- thenardite-type cadmium orthosilicate (001), 8.9 Å film: r²SCAN+D3(BJ)-ATM calculated band gap 1.8 eV
- Hg₂Zn₃Te₅ (010) (Cm), 8.8 Å film: r2SCAN calculated band gap 1.6 eV